crystal	space group	case	method	remark	formation energy [eV/atom]	experiment
TaVCN	P4/mmm	-	DFT (PBE)	-	-0.7	-
Rb₄PF	P6̄m2, #187	-	DFT (PBEsol)	-	-0.8	-
LaAs	P6₃/mmc, #194	initial structure: wurtzite	DFT (PBE)	-	-1.3	LaAs (NaCl structure, Fm-3m): formation enthalpy = -73 kcal/mol
WReTe4	P-6m2	-	rev-vdW-DF2	-	0.1	-
Pt₆FeMn	P4/mmm, #123	-	DFT (PBE)	-	-0.3	-
PbAl₂ZnO₆	P6̄m2, #187	-	DFT (r2SCAN)	-	-1.6	-
Rb₄PBr	P6̄m2, #187	-	DFT (r2SCAN)	doubtful: it includes the strain energy of another functional's geometry	-0.8	-
PbSiN2	P3m1	-	optB88-vdW	-	-0.3	-
Co2PtNi	Cmmm	-	DFT (r2SCAN)	doubtful: it includes the strain energy of another functional's geometry	-0.1	-
spinel TiCo₂O₄	Fd3̄m, #227	-	DFT (LDA)	doubtful	-1.9	formation enthalpy = -1447 kJ/mol, or -2.1428 eV/atom (298 K)
Cd₄Mg₃S₂Se₅	R3m, #160	-	DFT (PBE)	-	-0.9	-
SrSnS2	P21/c	-	PET-OMat-S (machine-learned potential)	-	-1.3	-
AuKO₂	P3̄m1, #164	-	MACE-MPA-0 (machine-learned potential)	-	-0.5	-
TaTiO₄	I4₁md, #109	-	SevenNet-l3i5 (machine-learned potential)	-	-2.9	-
PbMgS₂	P6̄m2, #187	-	rev-vdW-DF2	-	-0.8	-
Zr₃Hf	P6̄m2, #187	-	DFT (r2SCAN)	-	0.0	-
AlTiB₄	Pmmm, #47	-	RPBE	doubtful: it includes the strain energy of another functional's geometry	-0.5	-
Co₇GeSi	P3m1, #156	-	PET-OMat-S (machine-learned potential)	-	-0.1	-
SnZn₂SiO₆	R3, #146	-	DFT (PBEsol)	-	-1.9	-
BaSb₂	C2/m, #12	-	DFT (PBE)	-	-0.7	-
HfMoN2	P-6m2	-	DFT (LDA)	-	-1.3	-
RuZrPb₂O₆	Pmm2, #25	-	SevenNet-l3i5 (machine-learned potential)	-	-1.6	-
Ba2AlTaO6	P4/mmm	-	DFT (LDA)	doubtful: it includes the strain energy of another functional's geometry	-3.3	-
Al₂LuLaO₆	Imm2, #44	-	WC	doubtful: it includes the strain energy of another functional's geometry	-3.3	-
RbAuBr3	C2/m	-	DFT (PBE)	-	-1.0	-
PbGe	I4̄m2, #119	-	DFT (LDA)	-	0.3	-
OsSeTe	Pmn2₁, #31	-	PET-MAD-S 1.6 (machine-learned potential)	-	-0.2	-
HfWSe2Te2	P2/m	-	DFT (r2SCAN)	-	-0.6	-
Au₂Te₂S	-	isolated sheet	PET-OMat-S (machine-learned potential)	-	0.1	-
Sn₄Cu₃O₁₂	Im3̄, #204	-	r2SCAN+rVV10	doubtful: it includes the strain energy of another functional's geometry	-1.5	-
GeSiO₄	F4̄3m, #216	-	SevenNet-l3i5+D3(BJ) (machine-learned potential)	-	-2.1	-
ZrCa₃CAs₂	P6̄m2, #187	-	MACE-MPA-0 (machine-learned potential)	-	-0.5	-